Computed values

the reaction SiH3N(C(CH3)(NCH(CH3)2))(CH(CH3)2)* → iPr-amd* + SiH3* on Cu(111), iPr-amd: N,N'-diisopropylacetamidinate; r2SCAN+rVV10//rev-vdW-DF2 (remark: the same calculation in rev-vdW-DF2 missed its lab check); ETS relative to the gas-phase reactant -1.04 eV
Al_Ga with added F near the a-HfO₂/a-InGaZnO₄ interface, at a depth of 2.9 Å in amorphous InGaZnO₄ from interface 1; HSE06 (remark: one site in one model; not checked against measurements); F binding energy relative to interstitial F 5.0 Å into a-InGaZnO₄, positive if bound, EF at the VBM of a-InGaZnO₄ 0.93 eV; Eb(F) referenced to F interstitial 5.0 Å inside a-InGaZnO₄, bound > 0, EF = midgap of a-InGaZnO₄ 0.45 eV
cubic PtAl₂ (platinum dialuminide) [No. 225], CaF2-type, (110) biaxial tension, equal in-plane strains, zero out-of-plane normal stress; r2SCAN (remark: past the first instability in r2SCAN); relative volume change at 4% biaxial strain 2.3 %; relative volume change at 4.5% biaxial strain 2.3 %; relative volume change at 5% biaxial strain 2.2 %; relative volume change at 5.5% biaxial strain 2.0 %; relative volume change at 6% biaxial strain 1.4 %
amorphous In-Ga oxide (In:Ga = 1:2), O atom (bonded to 1 In and 2 Ga; 3.54 Å from the defect) at an O vacancy holding one H (charge +1; as H on metal; the missing O was bonded to 1 In and 2 Ga; nearest metals Ga at 1.7 Å, In at 2.0 Å, Ga at 2.6 Å, Ga at 3.3 Å and In at 3.4 Å); r2SCAN (remark: such values missed their lab check; a learned potential made the glass); ¹⁷O quadrupolar coupling constant C_Q 6.34 MHz; electric field gradient asymmetry parameter 0.32
the gas-phase dissociation TiF4(NCMe) → TiF4 + MeCN, NCMe: acetonitrile; CCSD(T)//ωB97X-D3(BJ) (remark: not checked against measurements; some of this molecule's thresholds have a large triples correction); bond cleavage energy at 0 K 0.58 eV
amorphous phase of In-Ga-Zn-O with 2:3:1 cation stoichiometry, O atom (bonded to 2 In and 1 Ga at 1.81 to 2.13 Å), quenched sample no. 6, free of defects; HSE06 on r2SCAN geometries (remark: such values missed their lab check; a learned potential made the glass); ¹⁷O quadrupolar coupling constant C_Q 5.52 MHz
NiSi(010) (clean surface, Pnma indexing, b = shortest axis), C atom (bonded to H, O and 2 C; one of 4 alike) of intact adsorbed Ti(OiPr)4, surface concentration Γ = 0.44 nm⁻²; r2SCAN on r2SCAN+rVV10 geometries (remark: the thin slab distorts; the surface is metastable, as it has a lower form; partly dissociated, with a bond stretched by over 18%); ground-state Bader charge of C 0.44 e; Bader charge on core-ionised C, counting the hole's positive charge -0.64 e; extra electrons in the adsorbate's Bader volumes with the core hole relative to the ground state (overestimate of charge transfer) 0.50; spread of initial-state C 1s binding-energy shifts over like sites (maximum minus minimum) 0.39 eV
CH₃-terminated α-cristobalite SiO₂(101) (4.9 Si-CH₃/nm²), O atom (in O4Ru; bonded to Ru; one of 2 alike) of reacted RuO4 (turned into CH3O4Ru (with CH3 from the slab, on Si)), surface concentration Γ = 0.61 nm⁻²; HSE06 ΔSCF on r2SCAN+rVV10 geometries (remark: its lab check passed, but had no case like this; other products may be lower; less sure, as electrons probably drifted into a level that the hole pulls down); BE(O 1s) relative to E_vac of the surface prior to adsorption (single-line experimental calibration) 537.05 eV; O 1s binding energy shift relative to the substrate peak 0.30 eV
a regular C-C bond with added F near the interface of SiO2 on the polar faces of 4H-SiC (model 4), 1.1 Å into the 4H-SiC from interface 1, the Si face, (0001), of 4H-SiC against SiO2; HSE06 (remark: one site in one model; the passivant doesn't stay bonded at the defect; the defect moves or rebonds away from this site; this method missed its lab check); isotropic part of the C1̄3 hyperfine tensor on the atom with the most spin, charge state 0 179.2 MHz
Nb4N3 [I4/mmm], Bi on Nb's site, the lowest of the inequivalent sites, rich limits set by the pure elements or spontaneous vacancies, ignoring other compounds; RPBE on r2SCAN geometries (remark: not checked against measurements); solution energy of Bi under Nb-rich conditions, relative to bulk Bi 5.54 eV; solution energy of Bi under N-rich conditions, relative to bulk Bi 4.17 eV
diamond cubic silicon, Te_Si-S_Si associate, charge +1, nearly C3v symmetry, atom: the defect's S, with 3 Si as neighbours; RPBE at r2SCAN's lattice; Einstein frequency along the stiffest axis (all other atoms fixed, 64-site supercell, single k-point) 291 1/cm
monoclinic hafnium oxide, Er_Hf center, 1×10²⁰ cm⁻³ of defects in the -1 charge state, neglecting phonon-carrier scattering; r2SCAN + T-matrix and Boltzmann transport (remark: this method missed its lab check on dopants that give free carriers; the host's anharmonic force constants fit less well than usual); average phonon-defect scattering rate at 1.5 THz due to the mass difference only 0.0052 ns⁻¹; average phonon-defect scattering rate at 2 THz due to the mass difference only 0.020 ns⁻¹; average phonon-defect scattering rate at 3 THz due to the mass difference only 0.18 ns⁻¹; average phonon-defect scattering rate at 4 THz due to the mass difference only 0.60 ns⁻¹; average phonon-defect scattering rate at 6 THz due to the mass difference only 0.80 ns⁻¹; average phonon-defect scattering rate at 8 THz due to the mass difference only 0.34 ns⁻¹
hexagonal gallium nitride, Sc_Ga-Ca_Ga associate, charge +1, spin 1, about Cs symmetry, nucleus: Ga with 4 N at 1.93 to 1.95 Å, 4.66 Å from the atom with the most spin, mean of 2 alike; r2SCAN on HSE06 geometries (remark: the isotropic part lacks core polarization; in a test radical the isotropic part was over 25% off the all-electron value); Fermi contact term for ⁶⁹Ga -9.00 MHz; b(⁶⁹Ga) (axial hf term, A∥ = a + 2b) 1.38 MHz
gas-phase reaction Ta(OH)Cl₄ + H₂O → Ta(OH)₂Cl₃ + HCl; transition-state theory with Eckart tunneling on PBE0-D3(BJ)//ωB97X-D3(BJ) (remark: the same calculation in ωB97M-V missed its lab check on rates); common logarithm of the high-pressure limiting rate coefficient in cm³ molecule⁻¹ s⁻¹ at 100 °C -14.3; common logarithm of the high-pressure limiting rate coefficient in cm³ molecule⁻¹ s⁻¹ at 200 °C -14.1; common logarithm of the high-pressure limiting rate coefficient in cm³ molecule⁻¹ s⁻¹ at 300 °C -14.0; common logarithm of the high-pressure limiting rate coefficient in cm³ molecule⁻¹ s⁻¹ at 400 °C -13.8
amorphous InGaO_x (In/Ga = 3/1), O atom (bonded to 4 In; to 3 In without the defect; 3.26 Å from the defect) at an O vacancy with one H 3.6 Å away (charge -1; as H on metal; the missing O was bonded to 3 In and 1 Ga; the metals nearest to the vacant site are Ga at 1.3 Å, In at 1.7 Å, In at 2.6 Å, In at 2.6 Å and In at 3.7 Å); HSE06 on r2SCAN geometries (remark: such values missed their lab check; a learned potential made the glass; metals trap two of the electrons, and in HSE06 such forms are almost never as stable as charge +1); ¹⁷O quadrupolar coupling constant C_Q -3.07 MHz
SiH3(NMe2) adsorbed on Ge(111), with one H on each top Ge atom, coverage 0.80 per nm², intact; r2SCAN+rVV10; shortest nonbonded N···H distance between adsorbate N and surface H 2.32 Å
adsorbate-free Co (0001) facet, C atom (in C2H5N; bonded to 3 H and N) of the adsorbed product of the step NMe2* → MeN=CH2* + H* (earlier: NMe2 is adsorbed alone), surface concentration Γ = 1.19 nm⁻²; r2SCAN on r2SCAN+rVV10 geometries (remark: the product may have lower forms); ground-state Bader charge of C 0.38 e; Bader charge on core-ionised C, counting the hole's positive charge -0.77 e; extra electrons in the adsorbate's Bader volumes with the core hole relative to the ground state (overestimate of charge transfer) 0.58
bare β-Ga2O3(010), ordered monolayer of the sulfonic acid C12H26O3S (R-SO3H → RSO3* + H*, R = dodecyl, H* on a surface anion); rev-vdW-DF2 (remark: this kind of calculation missed its lab check); grafting density giving the lowest per-molecule energy (of 1.46, 2.91 and 4.37) 1.46 molecules/nm²
one Br atom on free-standing monolayer h-BN with a four-atom hole (one N and its three neighbours); rev-vdW-DF2 on r2SCAN+rVV10 geometries (remark: barely checked against measurements); adsorption energy E_ads at the most favourable site (referenced to the free atom, positive means bound) 2.23 eV
cubic C (carbon) [No. 227], Hᵢ-S_C associate, q = -1, point group Cs; PBEsol at r2SCAN's lattice; d(H–S) at the defect 1.299 Å
gas-phase abstraction Rh(acac)3 + CH3 → Rh(CH3C(O)CHC(CH2)O)(acac)2 + CH4, acac: acetylacetonate; r2SCAN-D4//ωB97X-D3(BJ) (remark: the same calculation in ωB97M-V missed its lab check on transition metals' reaction enthalpies); enthalpy change from reactants to products at 298 K -48.8 kJ mol⁻¹
short-circuited TaN(111)/Hf₀.₅Zr₀.₅O₂(001)/TaN(111) capacitor with a polar Pca2_1 film and Ta-terminated electrodes, abrupt monodomain MFM stack, ordered alloy of 8 cation layers, rs-TaN strained to the ferroelectric's lattice, P with respect to cubic fluorite; TASK on r2SCAN+rVV10 geometries (remark: the same calculation in r2SCAN+rVV10 missed its lab check; an electrode reconstructed; includes any change in the interface's bonding); change in electron barrier height on polarisation reversal (pointing away from the electrode minus towards it) -0.93 eV
monoclinic zirconia [No. 14], Ti_Zr-N_O associate, charge 0, spin 1/2, on the O site with 3 Zr at a mean 2.09 Å, about C1 symmetry, nucleus: N with 1 Ti at 1.96 Å and 2 Zr at 2.18 to 2.24 Å, part of the defect and with the most spin; r2SCAN on HSE06 geometries (remark: this charge is never the stable one; in a test radical the isotropic part was over 25% off the all-electron value); isotropic ¹⁴N hfcc 42.0 MHz; nitrogen-14 anisotropic hyperfine parameter (A∥ − a)/2 36.0 MHz
transition state 1 in the aqueous-phase Al–N scission of the AlN model cluster Al(OH)₂(H₂O)-NH₂ by H₃PO₄, 3 further explicit waters, etchant at 1 mol/L, a path on which the metal first binds the new group; at this point: Al-O forms; B3LYP-D4/C-PCM; distance between the central Al and the leaving N 1.956 Å; imaginary frequency (absolute value) 93 1/cm; Al···O distance for the bond being formed 2.772 Å; angle between the forming bond and the leaving-group bond 176 deg